Simulation summary

Calculations on alpha-O (space group C2/m) with rVV10 yield a largest spin moment on one atom of 0.645 μB.
With M06-SX, we obtain for IrO4Pd (space group Cmmm, No. 65) a largest spin moment on one atom of 0.754 μB.
Calculations on Gd3RbS6Tl2 (space group C2/m, No. 12) with B1WC yield a largest spin moment on one atom of 6.847 μB.
With DFT (PBEsol), we obtain for PdSbV6 (space group Pm-3, No. 200) a largest spin moment on one atom of 0.112 μB, a Poisson's ratio (Hill average) of 0.377, a longitudinal speed of sound in a polycrystal of 5.790 km/s, a transverse speed of sound in a polycrystal of 2.571 km/s and an elastic Debye temperature of 358.4 K.
With DFT (r2SCAN), we obtain for As4BeGeMnSi (space group I-4, No. 82) a largest spin moment on one atom of 4.250 μB, an energy of mixing from Be2GeSiAs4 and Mn2GeSiAs4 in the I-4 structure of 27.64 meV/atom, a density of states within about 0.4 eV of the Fermi level of 0.038 states/eV per atom and a spin polarisation near the Fermi level of 40.23 %.
With PBEsol+SOC, we obtain for Ag2CrInO4 (space group C2/m, No. 12) (remark: not the ground state) a largest spin moment on one atom of 2.780 μB and a largest orbital moment on one atom, in size of 0.032 μB.
With DFT (r2SCAN), we obtain for CaTiF5 (space group C2/c) a largest spin moment on one atom of 0.756 μB.
Calculations on O4Pb2V (space group I4/mmm, No. 139) (cell parameters taken from Ba2VO4) with DFT (r2SCAN) yield a largest spin moment on one atom of 0.853 μB.
Calculations on O6PbRuTe (space group P312, No. 149) ((0001) biaxial strain, ε = -1%) with DFT (r2SCAN) yield a largest spin moment on one atom of 1.263 μB, an energy relative to the unstrained cell of 2.549 meV/atom and a mean in-plane stress, positive in tension of -2.860 GPa.
Calculations on CoZn (space group Pm-3m, No. 221) with DFT (PBEsol) (remark: doubtful) yield a largest spin moment on one atom of 0.677 μB.
Calculations on GdKPo2 (space group P6_3/mmc, No. 194) with PBEsol+SOC yield a largest spin moment on one atom of 6.695 μB and a largest orbital moment on one atom, in size of 0.172 μB.
Calculations on HfVSi2O7 (space group C2) (at 3 GPa) with LDA+U yield a largest spin moment on one atom of 2.708 μB.